Compound & Case & Theory & Result \\
\hline
homogeneous gas-phase silylation step GeCl$_4$ + Si$_2$Cl$_6$ → GeCl$_3$SiCl$_3$ + SiCl$_4$ & - & ωB97X-D3(BJ) & length of the reacting Ge–Cl bond in the first reactant 2.11 Å; MBO(Ge–Cl) for the reacting bond in the first reactant 1.12; Hirshfeld atomic charge on germanium in reactant 1 0.42 e; length of the reacting Si–Si bond in the second reactant 2.31 Å; MBO of the reacting Si–Si bond in reactant 2 0.90; Hirshfeld stockholder charge on the Si atom where the second reactant reacts 0.24 e \\
TS for the homogeneous vapor-phase exchange of ligands that converts GeH$_3$Cl and BH$_3$ into GeH$_4$ and BH$_2$Cl & along the singlet reaction coordinate & ωB97X-D3(BJ) & Ge-Cl distance (breaking bond) 2.43 Å; Mayer bond order of the breaking Ge–Cl bond 0.49; B-H distance (breaking bond) 1.25 Å; Mayer bond order of the breaking B–H bond 0.69; d(Ge–H) of the forming bond 1.96 Å; Mayer bond order of the forming Ge-H bond 0.25 \\
TS for the homogeneous vapor-phase exchange of ligands that converts RhCl(CO)$_2$ and GeH$_4$ into RhH(CO)$_2$ and GeH$_3$Cl & step 2 of the 2-step singlet mechanism & ωB97X-D3(BJ) & Ge–Cl separation for the bond created by the reaction 2.33 Å; Mayer bond order of the Ge–Cl bond formed in the reaction 0.64 \\
TS for the homogeneous vapor-phase exchange of ligands that converts GeCl$_3$CH$_2$CH$_3$ and Zn(C$_2$H$_5$)$_2$ into GeCl$_2$(CH$_2$CH$_3$)$_2$ and Zn(C$_2$H$_5$)Cl & along the singlet reaction coordinate & ωB97X-D3(BJ) & Ge-Cl distance (breaking bond) 2.24 Å; Mayer bond order of the breaking Ge–Cl bond 0.79; Zn-C distance (breaking bond) 2.14 Å; Mayer bond order of the breaking Zn–C bond 0.51; d(Ge–C) of the forming bond 2.33 Å; Mayer bond order of the forming Ge-C bond 0.50 \\